formula & symmetry & method & remark & E_form [eV atom⁻¹] & observed \\
\hline
MgSn2CdTe4 & P2/m & DFT-PBEsol & - & -0.39 & - \\
cesium lithium iron chloride (Cs2LiFeCl6) & Fm-3m & DFT-HSE06 & not the ground state; doubtful: it includes the strain energy of another functional's geometry & -1.69 & - \\
silver gallium telluride (AgGaTe2) & Ima2 & PET-OMAD-S (machine-learned potential) & - & -0.16 & AgGaTe2 (I-42d): formation enthalpy -140.2 kJ/mol \\
Pt7Ge & Fm-3m & DFT-PBEsol & - & -0.16 & - \\
ordered HfS1.5Se0.5 & C2/m & rev-vdW-DF2 & - & -1.62 & - \\
BiTaS4 & P2/m & r2SCAN+D3(BJ) & - & -0.83 & - \\
C32H34N2O2Te2 & P-1 & r2SCAN+rVV10 & - & -0.11 & - \\
cesium zinc bismuth arsenide (CsZn4Bi2As) & P4/mmm & PET-OMat-S (machine-learned potential) & - & -0.13 & - \\
HgCu2GeS4 & Ama2 & DFT-HSE06 & doubtful: it includes the strain energy of another functional's geometry & -0.25 & - \\
chromium gallium germanide (Cr6GaGe) & Pm-3 & r2SCAN-L & doubtful: it includes the strain energy of another functional's geometry & -0.02 & - \\
PdRhLa2B2N2 & P-4m2 & SCAN & - & -1.25 & - \\
yttrium scandium aluminum nitride (YSc2Al2N5) & R3m & PET-OMAD-S (machine-learned potential) & - & -1.63 & - \\